Calculated properties

crystal, symmetry, case, lab value, method, remark, static dielectric constant ε0
TiSn2O6, "P-31m, no. 162", -, -, r2SCAN meta-GGA, -, 33
Rb2KTcO4, "I-4, no. 82", -, -, r2SCAN meta-GGA, -, 8
Ag4Ta2AsPO12, "P1, no. 1", -, -, r2SCAN meta-GGA, -, 13
Al2Te3, "Cc, no. 9", at 1 GPa, -, DFT (PBEsol), -, 12
Li2ThSnSe4, P2/m, -1% biaxial strain in the (001) plane, -, r2SCAN meta-GGA, doubtful, 49
RbScO2, "P4/nmm, no. 129", at 3 GPa, -, DFT (PBEsol), -, 8
GaY4N5, "Imm2, no. 44", -, -, DFT (PBEsol), -, 13
NaInSe2, "P-3m1, no. 164", (0001)-plane biaxial strain: -3%, -, r2SCAN meta-GGA, -, 14
Cs2NaAlCl6, Fm-3m, -, -, r2SCAN meta-GGA, -, 7
CuBC4N4, P-43m, -1.2% biaxial strain in the (111) plane, -, N12, -, 3
RbScCdBr6, "P312, no. 149", -, -, DFT (PBEsol), -, 8
SrGaAlSe4, "P4/nbm, no. 125", -, -, r2SCAN meta-GGA, -, 9
KCaSb, "P63/mmc, no. 194", -, -, DFT (PBEsol), doubtful, 19
AgCuAl2Te4, "I-4, no. 82", (100)-plane biaxial strain: +1%, -, DFT (PBEsol), doubtful, 11
TiSiO4, Pnc2, -, "Ti0.5Si0.5O2 (alloy): static permittivity 23 (sol-gel film calcined at 600 C, 0.5 kHz to 13 MHz, approximate)", r²SCAN+D3(BJ)-ATM, -, 25
rhombohedral KNbO3, R3m, +1.5% shear strain between [11-20] and [1-100], "unstrained KNbO3 (Amm2): static permittivity 700 (293 K, approximate value)", DFT (PBEsol), -, 46
SrLaPSe, "R3m, no. 160", -, -, r2SCAN meta-GGA, -, 18
Cs6Br5Cl, P-62m, -, -, DFT (PBEsol), -, 6
MgSnTe2, "P3m1, no. 156", -, -, DFT (PBEsol), -, 21
PbZrO3, "P21/m, no. 11", -, PbZrO3 (Pbam): static permittivity 200, DFT (PBEsol), -, 31
AgAlO2, "Pna21, no. 33", +1.5% [001] uniaxial strain, -, r2SCAN meta-GGA, -, 9
Cs4Li4Te3Se, "I4mm, no. 107", -, -, r2SCAN meta-GGA, -, 9
Ca2Si3GeO10, "P-1, no. 2", -, -, r2SCAN meta-GGA, -, 10
KNa2LaI6, "R3, no. 146", -, -, r2SCAN meta-GGA, -, 7